{"formula": "Ge(100)-(2×1), with one OH and one H on each dimer, and every OH on the same side of the row", "case": "reaction O-H* + InMe3 → O-InMe2* + CH4 (first ligand exchange), 1.28 nm² cell", "xc": "transition-state theory on RPBE//r²SCAN+rVV10", "remark": "r2SCAN+rVV10 missed its lab check on barriers", "log10 of the gas-surface reaction rate in s⁻¹ per free site at a reactant gas pressure of 1 Torr and 100 °C": -8.3, "log10 of the gas-surface reaction rate in s⁻¹ per free site at a reactant gas pressure of 1 Torr and 200 °C": -6.7, "log10 of the gas-surface reaction rate in s⁻¹ per free site at a reactant gas pressure of 1 Torr and 300 °C": -5.6, "log10 of the gas-surface reaction rate in s⁻¹ per free site at a reactant gas pressure of 1 Torr and 400 °C": -4.8}
{"formula": "α-quartz SiO2(10-10) with 7.6 vicinal silanols per nm²", "case": "etch step (*O)2SiF2 + Cl2(g) → (*O)SiClF2 + *OCl (Cl2 breaking the Si-O back bond; once the site has reacted with 1 HF), cell area 1.31 nm²", "xc": "transition-state theory on RPBE//r²SCAN+rVV10", "remark": "r2SCAN+rVV10 missed its lab check on barriers; a lower path may exist", "log₁₀[r(1 Torr, 25 °C)/s⁻¹] for reaction from the gas phase (r per free site)": -50.7, "log₁₀[r(1 Torr, 250 °C)/s⁻¹] for reaction from the gas phase (r per free site)": -28.1, "log₁₀[r(1 Torr, 600 °C)/s⁻¹] for reaction from the gas phase (r per free site)": -15.9}
{"formula": "amorphous Si3N4 with 4.3 NH2 and 4.3 NH per nm²", "case": "reaction NH2* + H2O2 → OOH* + NH3 (surface group's replacement), cell area 1.16 nm²", "xc": "transition-state theory on RPBE//r²SCAN+rVV10", "remark": "not checked against measurements; its edge-sharing tetrahedra may be unusually reactive; one patch of a glass that a learned potential made", "log10 of the pseudo-first-order rate constant (s⁻¹) for reaction of a free site with the gas at 1 Torr and 200 °C": -10.6, "log10 of the pseudo-first-order rate constant (s⁻¹) for reaction of a free site with the gas at 1 Torr and 300 °C": -8.8, "log10 of the pseudo-first-order rate constant (s⁻¹) for reaction of a free site with the gas at 1 Torr and 400 °C": -7.4, "log10 of the rate constant (s⁻¹) for reaction from the adsorbed state at 100 °C": -4.9, "log10 of the rate constant (s⁻¹) for reaction from the adsorbed state at 200 °C": -1.3, "log10 of the rate constant (s⁻¹) for reaction from the adsorbed state at 300 °C": 0.9}